First-principles data

Within DFT (r2SCAN), Mg2Ge2As3P (space group #5) is found to have a density ρ of 3.89 g/cc, an energy above the convex hull of competing phases of 12 meV per atom and a cohesive energy of 3.26 eV per atom.
Within DFT (r2SCAN), Fe2CoGa (space group F-43m) is found to have a density ρ of 8.49 g/cc, an energy above the convex hull of competing phases of 69 meV per atom, a cohesive energy of 4.34 eV per atom and a density of states at the Fermi energy of 0.69 per eV per atom.